| crystal | space group | case | theory | remark | result |
|---|---|---|---|---|---|
| the reaction TaCp(CO)4(g) + 2 SiH3CH3(g) → TaSi2(s) + 7/3 CH3CCH(g) + 4 CO(g) + 23/6 H2(g) | - | - | ωB97M(2) with measured sublimation enthalpies and rev-vdW-DF2's formation energy of the solid | the same calculation in ωB97M-V missed its lab check | reaction enthalpy at 298 K 5.59 eV |
| gas-phase ligand exchange NiCp2 + Al(CH3)3 → Ni(CH3)Cp + Al(CH3)2Cp | - | - | ωB97X-D3(BJ) | - | reaction entropy at 298 K and 1 bar 40.2 J/(mol K); zero-point contribution to the reaction enthalpy 1.3 kJ/mol |
| c-In₂O₃ | - | Br-on-O substitution (BrO), charge +1 | DFT-r2SCAN | - | Bader charge of O (mean over 3 atoms 3.1 Å from the defect's centre) -1.28 e; Bader charge of O (mean over 2 atoms 3.4 Å from the defect's centre) -1.29 e; Bader charge of O (mean over 2 atoms 3.6 Å from the defect's centre) -1.28 e; Bader charge of O (mean over 2 atoms 4.4 Å from the defect's centre) -1.27 e; Bader charge of O (one atom 4.6 Å from the defect's centre) -1.27 e |
| zincblende ZnO with 16.7% Be cation substitution | - | stress-free, one quasi-random Zn40Be8O48 cell | DFT-PBEsol | not checked against measurements | lattice constant a 4.416 Å |
| S-covered Cu(111) at a coverage of 6.1 S atoms/nm², starting from the clean surface | - | reaction S(g) → S(surface), 0.66 nm² cell | rev-vdW-DF2//r2SCAN+rVV10 | r2SCAN+rVV10 missed its lab check | mean reaction energy (from zero up to this coverage) -4.38 eV |
| bilayer α-In₂Se₃ with AcBbA BcCaB stacking (tetrahedral sides facing each other) | - | sites lettered from the bottom, anions in capitals, in an applied vertical field D/ε0, positive upward, atoms held fixed, steps are vacuum above minus below, without the applied field's own drop | rev-vdW-DF2 | not checked against measurements | electrostatic potential step at 2 V/nm 3458.6 mV |
| gas-phase dissociative electron attachment e⁻ + Mo(NtBu)H → MoH⁻ + NtBu | - | - | PBE0-D3(BJ)//ωB97X-D3(BJ) | not checked against measurements; a ground state's spin is unsure | thermochemical threshold energy at 0 K 3.53 eV |
| reaction SiCl2SiCl3* → SiCl3* + SiCl2* on Si-terminated C54-TiSi2(111) precovered with 8.8 Si per nm² | - | 1.36 nm² cell | harmonic transition-state theory on optB88-vdW//rev-vdW-DF2 | the same calculation in rev-vdW-DF2 missed its lab check on clean surfaces' barriers; the barrier may be too high, as the path starts above the reactants' lowest state | log10 of the forward rate constant in s⁻¹ (200 °C) 1.5; log10 of the forward rate constant in s⁻¹ (300 °C) 3.5; log10 of the forward rate constant in s⁻¹ (400 °C) 4.9; log10 of the backward rate constant in s⁻¹ (300 °C, per site at unit coverages) 1.9 |
| gas-phase reaction CuEt → CuH + C2H4 | - | - | ωB97M(2)//PBE0-D3(BJ) | not checked against measurements | reaction enthalpy at 298 K 107.5 kJ/mol |
| AlPdLu | P-62m | r2SCAN structure | DFT-PBEsol | - | mean Fermi velocity 5.18 ×10⁵ m/s |
| hydrogenated amorphous silicon nitride (a-SiN:H, 20 at.% H, Si₄₄N₆₂H₂₆ supercell) | - | one H2 molecule, at one cell's lowest site, centred 2.2 Å from the nearest atom of the undisturbed glass, closest contact H to H 2.15 Å | r2SCAN on r2SCAN+rVV10 geometries | not checked against measurements; the glass is a bond-switching model | solution energy (from the free gas, negative if bound) 0.12 eV |
| 4H-SiC | - | vacant Si site (VSi), 4H polytype, charge -3, spin 1/2, on the quasi-cubic site of Si, about Cs symmetry, nucleus: C with 3 Si at 1.78 to 1.79 Å, 3.39 Å from the atom with the most spin | DFT-HSE06 | rough, as it's sensitive to the k-mesh | isotropic ¹³C hyperfine coupling a 3.50 MHz; axial ¹³C hyperfine coupling b (A∥ = a + 2b) 1.79 MHz |
| aqueous [RuBr(H2O)5]²⁺ | - | octahedral, doublet | B3LYP-D4/C-PCM with no outer waters | - | bond length from Ru to Br 2.456 Å; shortest bond length from Ru to water 2.044 Å; longest bond length from Ru to water 2.096 Å |
| Mo | Im-3m | Nb on Mo's site | LAK + defect scattering theory | - | residual resistivity in the dilute limit 0.302 μΩ cm per at.% |
| the aqueous half-reaction [As(HPO4)(OH)4]⁻ + 2 H⁺ + 2 e⁻ ⇌ [As(HPO4)(OH)2]⁻ + 2 H2O | - | ligand, in any protonation state: phosphate | ωB97M-V/SMD//B3LYP-D4 with 12 explicit outer waters | the method's mean absolute error on like measurements is 0.19 V | standard reduction potential vs SHE 0.62 V |
| hexagonal La2O3 | P-3m1 | Mn on La's site, net spin 4 μB at charge 0 and 5 μB at charge -1 | DFT-HSE06 | a lower electronic state was found; the carrier changes its orbital on the way; one vibration describes it poorly; such barriers missed their lab check, and real ones can be far lower | Marcus capture barrier (electron capture at charge 0) 0.06 eV |